Simulation summary

With LDA, we obtain for SnGaMg$_{14}$ (space group #187) a near-Fermi-level density of states (DOS, window half-width ≈ 0.4 eV) of 0.420 states/eV per atom.

Calculations on Sn substituting for Si in BaCuAlSi2 (space group I-4m2) (1 in 10) with HSE06 yield a near-Fermi-level density of states (DOS, window half-width ≈ 0.4 eV) of 0.184 states/eV per atom.

With r2SCAN, we obtain for Ga$_2$Co$_2$Y (space group #139) a near-Fermi-level density of states (DOS, window half-width ≈ 0.4 eV) of 0.594 states/eV per atom.

With PBEsol, we obtain for Fe$_5$O$_8$ (space group #12) a near-Fermi-level density of states (DOS, window half-width ≈ 0.4 eV) of 0.652 states/eV per atom, a spin polarisation near the Fermi level of -71.46 %, a Hill-averaged shear modulus G$_H$ of 63.72 GPa, a VRH Young's modulus of 172.4 GPa, a largest single-site spin moment (m$_{max}$) of 3.547 μ_B and an isotropic Poisson ratio (VRH) of 0.353.

With HSE12s, we obtain for a neutral P vacancy (9-fold site) in Sc3Ni4P4 (space group C2/m) (33-atom cell) a near-Fermi-level density of states (DOS, window half-width ≈ 0.4 eV) of 0.295 states/eV per atom.

With HSE06, we obtain for AuCo$_2$Sc$_5$ (space group #69) a near-Fermi-level density of states (DOS, window half-width ≈ 0.4 eV) of 0.656 states/eV per atom.

With rev-vdW-DF2, we obtain for Lu replacing Y (LuY) (next to 3 As, 2 Bi and 1 Se) in BiY$_4$As$_2$Se (space group #10) (substitution level 1/16) a near-Fermi-level density of states (DOS, window half-width ≈ 0.4 eV) of 0.274 states/eV per atom.

With HSE06, we obtain for Nb5Cr (space group Cmmm) a near-Fermi-level density of states (DOS, window half-width ≈ 0.4 eV) of 0.955 states/eV per atom.

Calculations on BaSrZn2 (space group P4/mmm) with PBEsol yield a near-Fermi-level density of states (DOS, window half-width ≈ 0.4 eV) of 0.729 states/eV per atom.

With N12, we obtain for Pb replacing Ga (PbGa) (site 1 of 3) in Ga$_4$Zn$_3$NiSr$_2$ (space group #21) (substitution level 1/12) a near-Fermi-level density of states (DOS, window half-width ≈ 0.4 eV) of 0.477 states/eV per atom.

With HSE06, we obtain for Zn substituting for Pd (site 4 of 4) in RhPt4Pd7 (space group P-3m1) (3.57% Zn) a near-Fermi-level density of states (DOS, window half-width ≈ 0.4 eV) of 1.132 states/eV per atom.

With LDA, we obtain for GaTi (space group #2) a near-Fermi-level density of states (DOS, window half-width ≈ 0.4 eV) of 0.790 states/eV per atom.

With r²SCAN+rVV10, we obtain for a neutral Fe vacancy (VFe) in ordered ReO3-type ZrFeF$_6$ (32-site supercell) (remark: doubtful: the run may have ended in a false, metastable or unconverged electronic or spin state) a near-Fermi-level density of states (DOS, window half-width ≈ 0.4 eV) of 0.277 states/eV per atom and a spin polarisation near the Fermi level of -100 %.

With rev-vdW-DF2, we obtain for a neutral Fe vacancy in FeCo4Al3 (space group P4/mmm) (32-atom cell) a near-Fermi-level density of states (DOS, window half-width ≈ 0.4 eV) of 0.585 states/eV per atom, a spin polarisation near the Fermi level of -4.47 %, a cell spin magnetic moment of 14.02 μ_B and a largest single-site spin moment (m$_{max}$) of 2.737 μ_B.

Calculations on ordered TaWSe$_{3.5}$Te$_{0.5}$ (space group #6) with r²SCAN+rVV10 yield a near-Fermi-level density of states (DOS, window half-width ≈ 0.4 eV) of 0.419 states/eV per atom.

Calculations on Hf replacing Ti (HfTi) (site 1 of 3) in Fe$_4$RuTi$_5$ (space group #123) (substitution level 1/20) with PBEsol yield a near-Fermi-level density of states (DOS, window half-width ≈ 0.4 eV) of 0.488 states/eV per atom.

With r²SCAN+D3(BJ)-ATM, we obtain for Cd replacing Al (CdAl) (site 4 of 5) in Al$_5$CuTi$_4$ (space group #156) (substitution level 1/20) a near-Fermi-level density of states (DOS, window half-width ≈ 0.4 eV) of 0.708 states/eV per atom.

Calculations on B replacing C (BC) (site 1 of 2) in Ti$_5$ZrC$_6$ (space group #12) (substitution level 1/18) with OFR2 yield a near-Fermi-level density of states (DOS, window half-width ≈ 0.4 eV) of 0.177 states/eV per atom.

With TASK, we obtain for IrSc$_3$O$_7$ (space group #20) (remark: not the ground state) a near-Fermi-level density of states (DOS, window half-width ≈ 0.4 eV) of 0.157 states/eV per atom, a spin polarisation near the Fermi level of -66.32 % and a largest single-site spin moment (m$_{max}$) of 1.261 μ_B.

With PBEsol, we obtain for ZnIr$_6$Ti$_5$ (space group #12) a near-Fermi-level density of states (DOS, window half-width ≈ 0.4 eV) of 0.673 states/eV per atom.

With r2SCAN, we obtain for Al replacing In (AlIn) in InPt$_4$Sr (space group #216) (substitution level 1/4) a near-Fermi-level density of states (DOS, window half-width ≈ 0.4 eV) of 0.428 states/eV per atom.

With rev-vdW-DF2, we obtain for Ni substituting for Rh in Rh3Se8 (space group R-3) (1 in 9) a near-Fermi-level density of states (DOS, window half-width ≈ 0.4 eV) of 0.300 states/eV per atom, a spin polarisation near the Fermi level of -2.10 %, a cell spin magnetic moment of 1.207 μ_B and a largest single-site spin moment (m$_{max}$) of 0.616 μ_B.

Calculations on Pd replacing Cu (PdCu) in CuCo$_4$Zr (space group #216) (substitution level 1/4) with optB86b-vdW yield a near-Fermi-level density of states (DOS, window half-width ≈ 0.4 eV) of 1.256 states/eV per atom, a spin polarisation near the Fermi level of -61.39 %, a cell spin magnetic moment of 18.79 μ_B and a largest single-site spin moment (m$_{max}$) of 1.285 μ_B.

Calculations on RhY$_3$Si$_3$ (space group #2) with r2SCAN yield a near-Fermi-level density of states (DOS, window half-width ≈ 0.4 eV) of 0.549 states/eV per atom.